Computed values

crystal  space group  case  functional  remark  result
Sc11Nb3O24  P1  -  DFT-r2SCAN  -  static dielectric constant ε0 30.5
PbBrCl  Pnma  -  r2SCAN+rVV10  -  lead phonon band centre 53 cm^-1; bromine phonon band centre 90 cm^-1; chlorine phonon band centre 158 cm^-1
GdOBr  P4/nmm  at 600 K  r2SCAN+rVV10  -  median free path of the heat carriers 9.1 nm; thermal-conductivity-weighted median phonon group velocity 2.5 km s⁻¹; median lifetime of heat-carrying phonons 3.8 ps
CeCa4N4  C2/m, no. 12  temp. 600 K  DFT-r2SCAN  -  50% quantile of the κL-weighted phonon frequency distribution 64 cm^-1; 90% quantile of the κL-weighted phonon frequency distribution 219 cm^-1
PbPdO2  Imma  holes  HSE06 + spin-orbit coupling  -  S at carrier concentration 1e+18 cm⁻³ and T = 300 K 376 μV/K; S at carrier concentration 1e+19 cm⁻³ and T = 300 K 187 μV/K; S at carrier concentration 1e+20 cm⁻³ and T = 300 K 58 μV/K
FeNiO3  R3, no. 146  temp. 300 K  r2SCAN+U  -  median free path of the heat carriers 47 nm; thermal-conductivity-weighted median phonon group velocity 3.8 km s⁻¹; median lifetime of heat-carrying phonons 11 ps
Sr4LaO(BO3)3  Cm  electrons  r2SCAN + spin-orbit coupling  -  S at carrier concentration 1e+18 cm⁻³ and T = 600 K -521 μV/K; S at carrier concentration 1e+19 cm⁻³ and T = 600 K -325 μV/K; S at carrier concentration 1e+20 cm⁻³ and T = 600 K -147 μV/K; S at carrier concentration 1e+21 cm⁻³ and T = 600 K -40 μV/K
Ir4Si5  P21/m, no. 11  -  HSE06 + spin-orbit coupling  -  thermoelectric power of the undoped crystal along its least conducting principal axis at 300 K -6 μV/K; thermoelectric power of the undoped crystal along its least conducting principal axis at 600 K -11 μV/K; thermoelectric power of the undoped crystal along its least conducting principal axis at 900 K -16 μV/K
pabstite (SnBaSi3O9)  -  -  DFT-r2SCAN  signs depend on the cell's orientation  EO coefficient r22 -1.01 pm/V
Ca3SrSe4  P4/mmm, no. 123  -  r2SCAN+rVV10  -  strontium phonon band centre 133 cm^-1; calcium phonon band centre 168 cm^-1; selenium phonon band centre 128 cm^-1
SrCoSe2O8  R-3, no. 148  -  r2SCAN+U  -  Sr RMS displacement per axis at 298 K 0.126 Å; Co RMS displacement per axis at 298 K 0.087 Å; Se RMS displacement per axis at 298 K 0.081 Å; O RMS displacement per axis at 298 K 0.109 Å
Al7YN8  Cm, no. 8  -  DFT-r2SCAN  signs depend on the cell's orientation  e11 component of the piezoelectric stress tensor 1.57 C m⁻²; e12 component of the piezoelectric stress tensor -0.60 C m⁻²; e13 component of the piezoelectric stress tensor -0.58 C m⁻²; e15 component of the piezoelectric stress tensor 0.06 C m⁻²; e24 component of the piezoelectric stress tensor 0.30 C m⁻²; e26 component of the piezoelectric stress tensor -0.38 C m⁻²
MnH6S4O16  P21/c, no. 14  -  r2SCAN+U+rVV10 and HSE06  -  static dielectric constant ε0 5.2
Ti3TeO8  P1, no. 1  -  DFT-r2SCAN  signs depend on the cell's orientation  purely electronic Pockels coefficient r22 2.00 pm/V; purely electronic Pockels coefficient r42 -1.09 pm/V; purely electronic Pockels coefficient r31 -0.96 pm/V; purely electronic Pockels coefficient r11 -0.22 pm/V; purely electronic Pockels coefficient r41 -0.33 pm/V; purely electronic Pockels coefficient r51 0.82 pm/V
Pt3Li4Si  R32, no. 155  p-type carriers  r2SCAN + spin-orbit coupling  The undoped crystal's own electrons and holes change the coefficient by 10 μV/K or more up to 10²¹ per cm³ at 300 K, up to 10²¹ at 600 K and up to 10²¹ at 900 K, and the second set's often at heavier doping and lower temperature too. Those values hang on the overlap, and on giving electrons and holes the same relaxation time. HSE06 gives these bands no gap  S at carrier concentration 1e+18 cm⁻³ and T = 300 K 0 μV/K; S at carrier concentration 1e+19 cm⁻³ and T = 300 K 0 μV/K; S at carrier concentration 1e+20 cm⁻³ and T = 300 K 0 μV/K; S at carrier concentration 1e+21 cm⁻³ and T = 300 K 3 μV/K
Pd6Sn2As  P-62m  -  DFT-r2SCAN  -  a-axis resistivity at 300 K 16 μΩ cm; ρc(300 K) 16 μΩ cm
zinc-blende GaSb  F-43m  holes  HSE06 + spin-orbit coupling  -  highest power factor normalised by the relaxation time at 300 K 4.1 ×10¹⁰ W/(m K² s); highest power factor normalised by the relaxation time at 600 K 15 ×10¹⁰ W/(m K² s); highest power factor normalised by the relaxation time at 900 K 32 ×10¹⁰ W/(m K² s)
Nb3NaO8  Ibam, no. 72  -  DFT-HSE06  -  high-frequency dielectric constant 5.23; refractive index n 2.29; birefringence magnitude 0.027; below-bandgap Fresnel reflectance 0.153; electronic contribution to the polarizability 18.7 Å³ per formula unit
CsKCl2O8  R-3m, no. 166  -  DFT-r2SCAN  without LO-TO splitting  highest Γ-point phonon frequency 1142 cm^-1
NiBi2O6  Pnnm, no. 58  -  r2SCAN+U  -  energy above the ground-state hull 45 meV atom⁻¹; density ρ 8.02 g cm⁻³; DFT+SOC formation energy -0.927 eV/atom
Lu2C3N6  R32, no. 155  -  DFT-r2SCAN  -  ordinary refractive index 1.694; n (E ∥ c) 2.282
PbCa2O4  Pbam, no. 55  -  DFT-r2SCAN  -  energy above the ground-state hull 0.0 meV atom⁻¹; cohesive energy per atom 4.98 eV/atom; density ρ 6.04 g cm⁻³; DFT+SOC formation energy -2.329 eV/atom
NbAgCs2S4  Fddd, no. 70  -  r2SCAN+rVV10  -  rms displacement of Nb along the a axis at 298 K 0.099 Å; √⟨u_b²⟩ of Nb at 298 K 0.133 Å; rms displacement of Nb along c at 298 K 0.138 Å; rms displacement of S along the a axis at 298 K 0.132 Å; √⟨u_b²⟩ of S at 298 K 0.165 Å; rms displacement of S along c at 298 K 0.167 Å
GaMg2CuS4  I-42m, no. 121  temp. 600 K  DFT-r2SCAN  -  third-order anharmonic force in classically sampled thermal configurations as a percent of the harmonic force 29; percentage contribution of four-phonon processes to the scattering of heat-carrying phonons 24; percentage contribution of tunneling to thermal conductivity 10
ZnCa2SbP  P21/m, no. 11  -  r2SCAN+rVV10 and r2SCAN  -  frequency of the strongest IR mode 368 cm^-1; IIR of the strongest band 583 km/mol; total infrared absorption intensity 2177 km/mol; max. polar LO freq. 401 cm^-1
ZrAg2BaS4  I222, no. 23  temp. 300 K  r2SCAN+rVV10  -  a-axis lattice thermal conductivity of a single 100 nm grain 0.62 W/m·K; κL ∥ b (within one 100 nm grain) 0.55 W/m·K; phonon thermal conductivity in the c direction inside one 100 nm grain 0.57 W/m·K
Te2SeO7  Pmn21, no. 31  -  r2SCAN and r2SCAN+rVV10  -  index of refraction for a-polarized light 1.986; refractive index for light polarized along the b axis 2.011; n (E ∥ c) 2.009
SnAg2Te2S  Cmc21, no. 36  mobile electrons  HSE06 + spin-orbit coupling  -  maximum S²σ/τ at 300 K for abs(S) ≥ 100 μV/K 1.2 ×10¹⁰ W/(m K² s); maximum S²σ/τ at 600 K for abs(S) ≥ 100 μV/K 3.4 ×10¹⁰ W/(m K² s)
K2Al2O3F2  C2/m  electrons  HSE06 + spin-orbit coupling  -  S at carrier concentration 1e+18 cm⁻³ and T = 900 K -546 μV/K; S at carrier concentration 1e+19 cm⁻³ and T = 900 K -350 μV/K; S at carrier concentration 1e+20 cm⁻³ and T = 900 K -166 μV/K
CaBaAs2  P-6m2, no. 187  -  HSE06 + spin-orbit coupling  -  Seebeck coefficient along a at zero doping and T = 300 K 68 μV/K; Seebeck coefficient along a at zero doping and T = 600 K 64 μV/K; Seebeck coefficient along a at zero doping and T = 900 K 64 μV/K; undoped c-axis Seebeck coefficient at 300 K -628 μV/K; undoped c-axis Seebeck coefficient at 600 K -385 μV/K; undoped c-axis Seebeck coefficient at 900 K -308 μV/K
Zn2CaSrF8  I-4, no. 82  -  DFT-r2SCAN  -  max. EO coefficient rij 0.25 pm/V; maximum n³r 0.85 pm/V; largest electro-optic n³r normalised to the permittivity along the field 0.09 pm/V
W3Se2S4  P3m1, no. 156  mobile electrons  HSE06 + spin-orbit coupling  -  S at carrier concentration 1e+18 cm⁻³ and T = 300 K -516 μV/K; S at carrier concentration 1e+19 cm⁻³ and T = 300 K -318 μV/K; S at carrier concentration 1e+20 cm⁻³ and T = 300 K -127 μV/K; S at carrier concentration 1e+21 cm⁻³ and T = 300 K -43 μV/K